Simulation summary

NbMoSe₄ [P3m1] (superlattice period 3 + 3) was studied in r2SCAN+D3(BJ), where its atomic volume equals 21.1 Å³/atom.

Within DFT-r2SCAN, ZnSiSbAs [I2₁2₁2₁] (superlattice period 1 + 1) is found to have an atomic volume of 24.4 Å³/atom.

Within SOGGA, CuNi [P6̄m2] (superlattice period 1 + 1) is found to have an atomic volume of 10.7 Å³/atom.

Zn₂C [Fm3̄m] was studied in SevenNet-l3i5 (machine-learned potential), where its atomic volume equals 11.3 Å³/atom.

RbAlBiH [R3m] was studied in PET-MAD-S 1.6+D3(BJ) (machine-learned potential), where its atomic volume equals 28.4 Å³/atom.

VWBC [Pmm2] (superlattice period 2 + 2) was studied in DFT-r2SCAN, where its atomic volume equals 10.4 Å³/atom.

Within WC, ordered Rb₀.₅K₀.₅O [Aem2] (superlattice period 1 + 1) is found to have an atomic volume of 19.7 Å³/atom.

Within DFT-PBEsol, Nb₂Mo₄Co₃Ru₃ [Pmm2] (superlattice period 1 + 1) is found to have an atomic volume of 13.9 Å³/atom.

PdPbSe [Pca2₁] was studied in DFT-r2SCAN, where its atomic volume equals 22.4 Å³/atom.

Within MACE-MPA-0 (machine-learned potential), ordered Hf₀.₅Ti₀.₅PdNiAl [P4̄m2] (superlattice period 1 + 1) is found to have an atomic volume of 14.7 Å³/atom.

Within DFT-r2SCAN, HfNbPt₂Si₂ [Pmn2₁] is found to have an atomic volume of 15.5 Å³/atom.

ordered Pd₂Te₀.₅S₀.₅ [P3̄m1] (superlattice period 2 + 2) was studied in r2SCAN+rVV10, where its atomic volume equals 17.6 Å³/atom.

ordered HgSn₀.₅Ge₀.₅AsP [C2] (superlattice period 1 + 1) was studied in DFT-r2SCAN, where its atomic volume equals 25.4 Å³/atom.

TiNbIr2SiGe [P-6m2] (2 + 2 superlattice) was studied in r2SCAN+SOC, where its atomic volume equals 14.9 Å³/atom.

NbWGa [I4mm] was studied in PET-OMat-S (machine-learned potential), where its atomic volume equals 16.6 Å³/atom.

Within MACE-MPA-0 (machine-learned potential), InCu₅ [P3̄m1] is found to have an atomic volume of 14.3 Å³/atom.